DFT results

Task: estimate the DFT-LDA result for NaAu3VTe4 [P-43m, #215].
Answer: density of states within about 0.2 eV of the Fermi energy 0.485 states/eV per atom, spin polarisation near the Fermi level 99.37 % and maximum atom-resolved spin moment 1.158 Bohr magnetons

Task: estimate the r²SCAN result for NiAs-type magnesium telluride (ε_[11-20] = -1%, uniaxial).
Answer: direction-averaged hole mass mh (harmonic mean) 0.427 m_0, strain energy Es 0.571 meV/atom and uniaxial stress (tension positive) -0.702 GPa

Q: What does GGA-PBEsol give for Mn2B2Ge [Cmmm, #65]?
A: The formation energy is -0.20 eV atom⁻¹.

Task: estimate the MACE-MPA-0 (machine-learned potential) result for NbMo6 [R-3m, #166].
Answer: Hill-averaged shear modulus GH 108.4 GPa, Young's modulus (Voigt–Reuss–Hill average) 291.1 GPa, elastic stiffness coefficient c11 443.3 GPa, elastic stiffness coefficient c12 227.1 GPa, elastic stiffness coefficient c13 253.5 GPa and elastic stiffness coefficient c33 419.5 GPa